First-principles data

Ga2PdMgCa (Imm2) by r2SCAN meta-GGA -> Mg quadrupolar coupling magnitude 1.75 MHz, highest-frequency Mg NQR line 0.477 MHz, Pd-site Vzz 7.68 ×10²¹ V/m², ηQ(Pd) 0.14, Pd quadrupolar coupling magnitude 123 MHz, highest-frequency Pd NQR line 36.6 MHz
ZnEr2BaO5 (Pnma) by r2SCAN meta-GGA -> Zn quadrupolar coupling magnitude 14.3 MHz, highest-frequency Zn NQR line 4.28 MHz